DFT results

r2SCAN+SOC predicts that an arsenic substitutional on phosphorus (6-fold site) in LaCo5P3 (Cmcm) (1 in 12) (remark: doubtful: it includes the strain energy of another functional's geometry) has a substitution energy E_sub of 0.80 eV.
r²SCAN gives a lithium substitutional on sodium (11-fold site) in Na3CoO2 (P4_2/mnm) (1 in 24) a M_tot per cell of 16 Bohr magnetons and a max. atomic spin moment ms of 1.757 Bohr magnetons.
HSE06 gives the (1 0 0) surface plane of YbFe2Ge2 (I4/mmm) (3.9 Å film) (remark: doubtful: the result may owe much to the strain of another method's geometry) a max. atomic spin moment ms of 2.591 Bohr magnetons.
HSE06 predicts that the (0 1 0) surface plane of In3Al2N2P3 (Imm2) (3.8 Å film) has a mean NN distance of 2.179 Å, a vertical distance between the film's topmost and bottommost nuclei of 7.223 Å and a minimum interatomic distance of 1.984 Å.
r²SCAN predicts that Hf3ZrTi4Al6 (Imm2) has a density of 6.590 g/cm3, a mean NN distance of 2.672 Å, an a-axis lattice constant of 5.250 Å, a lattice parameter b of 10.34 Å, a lattice constant c of 9.096 Å and an average distance between Hf and its 15 nearest neighbours of 3.109 Å.
SevenNet-l3i5 (machine-learned potential) predicts that FeIrCo4 (Pmmm) (remark: not the ground state) has a compression modulus of 186 GPa.
r2SCAN+SOC predicts that the neutral copper interstitial in Y4Sc3InN8 (R3m) (48-atom cell, from the pure elements) (remark: doubtful: it includes the strain energy of another functional's geometry) has a defect formation energy of 4.06 eV.
r²SCAN predicts that a neutral vacancy on the gallium sublattice (site 2 of 2) in Ga6AlAs7 (R3) (42-atom cell, from the pure elements) (remark: doubtful) has a defect formation energy of 3.74 eV.
TASK predicts that YNbIr2Sb2 (Pmn2_1) has a calculated Eg^dir of 1.450 eV.
r²SCAN gives K4InCl5 (I4/m) a formation energy of -1.96 eV atom⁻¹.
GGA-PBEsol predicts that SrAg2GaSn (I4mm) has an electronic DOS in a window of about ±0.4 eV centered on the Fermi energy of 0.428 states/eV per atom.
GGA-PBEsol predicts that a (010) surface slab of CrRh2 (about 14 Å thick ({10-10} on the underlying hexagonal axes), with Ni for the outermost Rh) (remark: doubtful) has a max. atomic spin moment ms of 0.237 Bohr magnetons.
PET-MAD-S 1.6 (machine-learned potential) predicts that Al substituting for Pd in Pd2B (Pnnm) (1 in 16) has a substitution energy E_sub of 0.94 eV.
r²SCAN gives the (001) surface of InSn2 (I4/mmm) (22.1 Å film) a work function of 4.13 eV.
r2SCAN+D3(BJ) gives a neutral In interstitial in In2TeSe (P-3m1) (32-atom cell) a maximum atomic displacement in the host lattice of 0.311 Å.
SG4 predicts that a cadmium substitutional on gallium (site 3 of 7) in InGa7Te3Se5 (P3m1) (1 in 21) (remark: doubtful: it includes the strain energy of another functional's geometry) has a substitution energy E_sub of 1.04 eV.
vdW-DF3-opt2 gives a (10-10) surface slab of La6In2Sb (about 8 Å thick (on the ordered crystal's own axes)) an electronic DOS in a window of about ±0.2 eV centered on the Fermi energy of 1.681 states/eV per atom.
r²SCAN gives the (11-20) surface of NbW2AlN4 (P3m1) (7.5 Å film) a work function of 3.63 eV.
HSE06 predicts that SrCaCu2P2 (P-3m1) (remark: doubtful) has a calculated VBM–CBM gap of 0.41 eV.
LDA gives the (1 1 0) surface plane of MoCo2Al (P4/mmm) (9.5 Å film) (remark: doubtful: it includes the strain energy of another functional's geometry) an E_surf of 3.11 J/m^2.
r²SCAN gives the (0 1 0) surface plane of PdNiGe2 (P2_1/m) (5.3 Å film) a mean NN distance of 2.342 Å, a vertical distance between the film's topmost and bottommost nuclei of 3.413 Å and a minimum interatomic distance of 2.277 Å.
MS1 predicts that the (001) surface of NbPtAu (Cmcm) (4.6 Å film) has a work function of 4.78 eV.
HSEsol gives a tantalum substitutional on bismuth in anti-ThCr2Si2-type La2BiO2 (1 in 5) an electronic DOS in a window of about ±0.4 eV centered on the Fermi energy of 0.328 states/eV per atom.
optB88-vdW predicts that the (11-20) surface plane of Ga3AlN4 (R3m) (4.7 Å film) has an electron affinity χ of 4.23 eV.
HSE06 predicts that LaYLu2O6 (Pmn21) has a strong-absorption onset (α = 10 μm⁻¹) of 6.608 eV, a reflectance R at λ = 589 nm of 11.96 %, a refractive index at a wavelength of 589 nm of 2.057, an extinction coefficient k at 589 nm of 0.000, a refractive index at a wavelength of 193 nm of 2.742 and an extinction coefficient k at 193 nm of 0.012.
HSE06 gives a (10-10) surface slab of KCoCl3 (about 12 Å thick (on the ordered crystal's own axes), with Rb for the outermost K) a net magnetization of 0.60 μ_B/atom.
r2SCAN+rVV10 predicts that a neutral silicon antisite on the tin site in SnSi3 (Cm) (40-atom cell) has a calculated largest energy gap near the Fermi level of 0.387 eV and a calculated energy gap between occupied and unoccupied states of 0.387 eV.
r2SCAN+rVV10 predicts that Os substituting for Fe in FeAl3Si2 (Pbcn) (1 in 4) has an electronic DOS in a window of about ±0.4 eV centered on the Fermi energy of 0.240 states/eV per atom.
GGA-PBEsol gives a tin substitutional on germanium in NaGeSbO5 (C2/c) (1 in 6) a substitution energy E_sub of 1.16 eV.
r²SCAN predicts that BaTa2Se5S (Cm) (remark: doubtful: the cell and its end members may not have kept one structure) has a mixing enthalpy with respect to C2/m BaTa2S6 and C2/m BaTa2Se6 of 6.683 meV atom⁻¹.
HSE06 gives SrNiAl2 (R-3m) an electronic DOS in a window of about ±0.4 eV centered on the Fermi energy of 0.559 states/eV per atom.
r²SCAN gives the (1 0 0) surface plane of Nb2Pd (Fmmm) (3.6 Å film) a work function of 3.94 eV.